## Al₃Gd₂O₁₂WY [P1]
r²SCAN+U results
remark: the magnetic order is undecided
saturation magnetization: 0.78 T
ferromagnetic stabilization energy relative to the lowest competing magnetic order: 0.0 meV per magnetic atom

## BO₄Ta [I4₁/a]
r²SCAN results
crystal density: 8.71 g cm⁻³
formation energy with respect to competing phases: 208 meV per atom
E_coh: 6.97 eV atom⁻¹
lab value: BO4Ta (behierite, I41/amd): density = 7.86 g/cm³